DFT results

the reactant complex (RC) of the protolysis Si(OCH₃)₃(OH)(g) + H₂O(g) → Si(OCH₃)₂(OH)₂(g) + CH₃OH(g) (singlet) was studied in ωB97M-V//ωB97X-D3(BJ) (remark: not checked against measurements), where its enthalpy relative to the separated reactants at 298 K equals -30.8 kJ mol⁻¹.
Within LC-ωPBE-D3(BJ)/SMD//B3LYP-D4, the aqueous Al–Sb oxidation reaction between Br₂ and the AlCl₂(H₂O)–SbH₂ molecular cluster model of AlSb (3 further explicit waters, etchant at 1 mol/L, one-step oxidation) (remark: this method missed its lab check; no saddle was found, so a constrained structure stands in for it; includes the metal's uptake of water; the metal may hold too few waters) is found to have a Gibbs energy of the transition state relative to the separated reactants (Sb-Br forms, Al-Sb breaks and Br-Br breaks, 25 °C) of 5.6 kJ/mol.
Within DD-PBE0 on HSE06 geometries, Mn substituting for Al in alpha-aluminum(III) oxide (charge -1, spin 5/2, about C3 symmetry, nucleus: Mn with 6 O at 1.99 to 2.21 Å, part of the defect and with the most spin) is found to have a spin-up minus spin-down electron count in the atom's Voronoi cell of 4.596 electrons.
An O atom (neighbours Ga at 1.89 Å (which has 5 O), Zn at 1.96 Å (3 O), Zn at 1.97 Å (4 O), Zn at 2.02 Å (4 O); 2.76 Å from the defect) at an O vacancy holding one H (charge +1; as H on metal; the missing O was bonded to 1 Ga and 2 Zn; nearest metals Ga at 1.7 Å, Zn at 1.9 Å, Zn at 3.3 Å, Zn at 3.3 Å and Ga at 3.3 Å) in amorphous Ga-Zn oxide (Ga:Zn = 1:2) was studied in r²SCAN ΔSCF (remark: not checked against measurements; a learned potential made the glass; without the cell's charged background, about 0.2 eV higher per unit of positive charge), where its O 1s core-level shift (CLS) from the mean O binding energy in the pristine film equals 0.06 eV.
An O atom (bonded to 3 Ga; 3.04 Å from the defect) at an O vacancy (charge 0; the missing O was bonded to 2 Ga; nearest metals Ga at 1.4 Å, Ga at 1.6 Å, Ga at 2.7 Å, Ga at 3.6 Å and Ga at 3.6 Å) in amorphous Ga2O3 was studied in r2SCAN meta-GGA (remark: not checked against measurements; a learned potential made the glass; with the core hole its sign may differ), where its O 1s binding energy shift in the initial-state approximation, relative to the O mean in the pristine film equals 0.27 eV and its O 1s binding energy shift in the initial-state approximation, relative to the same atom without the defect equals -0.13 eV.
O_i in a-In-Ga-Zn-O (In:Ga:Zn = 2:1:1) (at a site where it rests at charge 0 as a peroxide ion, with O bonded to Ga at 2.01 Å, In at 2.18 Å, and O bonded to In at 2.20 Å, In at 2.21 Å, In at 2.60 Å) was studied in HSE06 (relaxed in HSE06) (remark: a learned potential made the glass; not checked against measurements, and a related check on crystals missed; one site in one model; includes a lasting rearrangement of the glass), where its (-/2-) double acceptor level below the conduction band equals 1.29 eV, its (0/2-) transition level above the valence band equals 1.67 eV and its (-/2-) double acceptor level above the valence band equals 1.23 eV.
Within optB88-vdW//rev-vdW-DF2, TaI₅ adsorbed on a silicon-terminated TaSi₂(101̄2) slab precovered with 7.9 chlorine atoms per nm² (1.53 nm² cell) (remark: the same calculation in rev-vdW-DF2 missed its lab check on clean surfaces; the surface itself rearranges; the layer rearranges into a lower form than its reference; an adsorbed state may be short-lived; may include a further rebuilding of the surface; the clean surface was searched harder than the layer; it binds differently on the clean surface) is found to have a weakening of adsorption relative to the clean surface (positive if weaker) of 1.81 eV.
Within r²SCAN with semicore states, an O atom (bonded to 1 In and 2 Ga at 1.84 to 2.22 Å) in In-Ga-Zn oxide (amorphous, 1:3:2 metal atomic ratio) (defect-free, quenched sample 8) (remark: such values missed their lab check; a learned potential made the glass) is found to have a nuclear quadrupole coupling constant C_Q of ¹⁷O of 4.29 MHz.
An N atom (bonded to 2 C and Hf, and to Si of the surface) of intact adsorbed HfCp(NMe2)3 on Si(100)-(2×1) with two F atoms per dimer, one at each end (coverage 0.85 per nm²) was studied in r²SCAN ΔSCF on r²SCAN+rVV10 geometries (remark: its lab check passed, but had no case like this; partly dissociated, with a bond stretched by over 18%; at best metastable, as a reacted form is lower), where its N 1s core-level binding energy (CLBE, from the surface's pre-adsorption vacuum level, aligned to one measured peak) equals 404.94 eV.
anatase TiO2 with 2 Zn for Ti and 4 Sb for Ti in 12 formula units (lowest arrangement found, stress-free, space group Cc, the ideal anatase cell's axes a ≤ b) was studied in r²SCAN+rVV10 (remark: not checked against measurements; includes local shifts around the defects), where its polar displacement parallel to a averaged over titanium sites equals 0.000 Å, its avg. Ti polar shift ∥ b equals 0.002 Å, its average Ti polar off-centering along c equals 0.015 Å and its P_ion (formal charges) equals 2.1 μC/cm2.
Pt on Ta's site in Aurivillius-phase SrBi2Ta2O9 (space group Cmc21) was studied in HSE06 hybrid DFT (remark: the carriers may be the host's own; a charge may not be stable), where its most positive stable charge equals 5 e.
Within optB88-vdW//rev-vdW-DF2, HCOOH adsorbed on a (211) iridium surface already carrying 1.6 ethylcyclopentadienyl ligands per square nanometer (1.82 nm² cell) (remark: the same calculation in rev-vdW-DF2 missed its lab check on clean surfaces) is found to have a surface binding energy of the adsorbate, Eb (negative if bound) of -1.12 eV.